DFT results

| Formula | Case | Theory | Remark | Energy of the transition state relative to the gas-phase reactant [eV] |
|---|---|---|---|---|
| H₂O₂(ads) → 2 OH(ads) on Ir(111) with 7.8 preadsorbed Cl atoms per nm² | 1.03 nm² cell | rev-vdW-DF2 | this method missed its lab check on clean surfaces' barriers; the saddle has no imaginary mode on a rigid slab; the layer rearranges into a higher form than its reference, and a lower one may exist; the search may have missed a lower arrangement of the layer; any barrier to entering the layer is left out; the saddle is mainly another motion than the bond's breaking | -0.41 |
| the reaction CH3CH(CH3)OH* → CH3C(CH3)OH* + H* on Mo(110) precovered with 1.7 PhEt per nm² | 1.75 nm² cell, PhEt: ethylbenzene | optB88-vdW//rev-vdW-DF2 | the same calculation in rev-vdW-DF2 missed its lab check on clean surfaces' barriers; the search may have missed a lower arrangement of the layer; any barrier to entering the layer is left out | 0.13 |
| reaction Ni(CO)4* → Ni(CO)3* + CO* on Ni-terminated δ-Ni2Si(100) (axes b < a < c) precovered with 5.7 CH3 per nm² | 1.05 nm² cell | RPBE//rev-vdW-DF2 | the layer rearranges into a higher form than its reference, and a lower one may exist; the saddle is mainly another motion than the bond's breaking | 0.66 |
| CH₃CH₂CH₃* → CH₃CH₂CH₂* + H* on Si-terminated ZrSi₂(021) (c < a < b) | - | RPBE//rev-vdW-DF2 | the barrier may be too low, as DFT didn't follow the whole path | 1.76 |